trigonal Ta2Mo2S3Se5 (space group P3m1), neutral S-on-Se antisite (S_Se) (site 1 of 5), 48-atom supercell; optB88-vdW; density of states within about 0.4 eV of the Fermi energy 0.375 states/eV per atom
orthorhombic Ca5PdGa2 (space group Fmmm), In substituting for Ga (In_Ga), on 1 of 8 sublattice sites; OFR2; density of states within about 0.4 eV of the Fermi energy 0.754 states/eV per atom
tetragonal Ba2HfO4 (space group I4/mmm), (001) face, slab thickness = 13.3 Å; PBEsol; ionization potential (IP) 3.8 eV
Ti5In4Ga (space group P4/mmm); PBEsol; volume per atom 18 Å^3/atom
tetragonal SrAg2GaGe (space group I4mm), (100) face, slab thickness = 6.7 Å; HSE06; calculated energy band gap 0.0 eV
pyrite-type palladium pernitride, (001) face, slab thickness = 12.1 Å; PBEsol; mean NN distance 1.493 Å; slab thickness between the outermost nuclei 11.91 Å; shortest interatomic contact 1.217 Å
Co6Zn2C (space group P4/mmm); r²SCAN; density of states within about 0.4 eV of the Fermi energy 0.835 states/eV per atom; spin polarisation near the Fermi level -51.77 %; maximum site-projected spin moment 1.881 μ_B
tetragonal Mn3Fe3Ni4 (space group P4/mmm); PBEsol (remark: doubtful; without LO-TO splitting); highest phonon wavenumber at q = 0 (without LO–TO splitting) 290 cm-1
CdHg2STe2 (space group Imm2), (100) surface, 11.2 Å film; HSE06; ionization potential (IP) 5.5 eV
rhombohedral titanium(III) sulfide (space group R-3), Co substituting for Ti (Co_Ti) (site 2 of 3), on 1 of 12 sublattice sites; BLYP; density of states within about 0.4 eV of the Fermi energy 0.640 states/eV per atom; spin polarisation near the Fermi level -3.41 %; maximum site-projected spin moment 1.595 μ_B
tetragonal iridium (space group I4/mmm), substitutional As dopant (As_Ir), on 1 of 36 sublattice sites; TM (remark: doubtful: it includes the strain energy of another functional's geometry); energy of substitution 1.1 eV
thortveitite-type scandium pyrogermanate, Ag substituting for Ge (Ag_Ge), on 1 of 6 sublattice sites; MS1 (remark: doubtful: it includes the strain energy of another functional's geometry); energy of substitution 7.1 eV
Nb8Au (space group I4/mmm), (100) surface, 9.7 Å film; r2SCAN+SOC; density of states within about 0.2 eV of the Fermi energy 1.204 states/eV per atom
α-tin monoxide (space group P4/nmm), Cd substituting for Sn (Cd_Sn), on 1 of 16 sublattice sites; rev-vdW-DF2; energy of substitution 1.1 eV
tetragonal Pt3Pd2 (space group I4/mmm), (110) face, slab thickness = 5.8 Å; HSEsol; density of states within about 0.2 eV of the Fermi energy 1.001 states/eV per atom
Sc4GeCBi (space group P21/m), Sb substituting for Bi, 1 in 4; r²SCAN; energy of substitution -0.7 eV
Cd4HgTe5 (space group I-4m2); HSE06; enthalpy of formation -0.5 eV per atom
ScTiGe4, (010) slab, with a thickness of about 9 Å, orientation given in the ordered crystal's own axes; optB88-vdW; density of states within about 0.2 eV of the Fermi energy 0.668 states/eV per atom
cubic Ba2ZnIn (space group Fm-3m), (110) face, slab thickness = 8.7 Å; PBEsol; surface formation energy 0.5 J/m2
monoclinic Cd4ZnS4Te (space group Cm); r2SCAN+SOC; calculated E_LUMO − E_HOMO 0.000 eV
orthorhombic V5Si (space group Cmmm), (100) face, slab thickness = 8.1 Å; r²SCAN; work function φ 4.9 eV
tetragonal Pt8Au (space group I4/mmm), neutral Pt-site vacancy (V_Pt) (next to 1 Au and 11 Pt), 27-atom supercell; PBEsol; density of states within about 0.4 eV of the Fermi energy 1.428 states/eV per atom
trigonal Ag7Cu2 (space group P-3m1); PBEsol; enthalpy of formation 0.1 eV per atom
rhombohedral CaCu3 (space group R-3m), (11-20) face, slab thickness = 8.2 Å; optB88-vdW (remark: doubtful); density of states within about 0.2 eV of the Fermi energy 0.463 states/eV per atom
CaY2O2 (space group I4/mmm), (101) surface, 11.3 Å film; LDA; work function φ 2.7 eV
tetragonal MgCo2B2 (space group I4/mmm); HSE06 (remark: doubtful: it includes the strain energy of another functional's geometry); enthalpy of formation -0.1 eV per atom
orthorhombic MoNiSi (space group Pnma), (100) face, slab thickness = 11.9 Å; r²SCAN; work function φ 4.8 eV
orthorhombic CrFCl2 (space group Immm), Br substituting for Cl (Br_Cl), on 1 of 16 sublattice sites; r2SCAN+rVV10; length of lattice vector a 3.368 Å; b-axis length 3.811 Å; length of lattice vector c 11.80 Å; avg. dopant–NN distance (2 neighbors) 2.476 Å; ΔV_atom/V_atom 1.243 %
tetragonal vanadium dioxide (space group I4/m), (100) face, slab thickness = 15.0 Å; HSE03; ionization potential (IP) 6.5 eV
tetragonal Ti2NiAl (space group I4/mmm), (100) face, slab thickness = 6.2 Å; r²SCAN; work function φ 4.2 eV
monoclinic Y3Zn2Ga4 (space group C2/m), Zr substituting for Y (Zr_Y) (site 2 of 2), on 1 of 9 sublattice sites; PET-OMAD-S (machine-learned potential); energy of substitution 0.3 eV
tetragonal MgNiSi (space group P4/nmm); r2SCAN+rVV10; calculated energy band gap 0.0 eV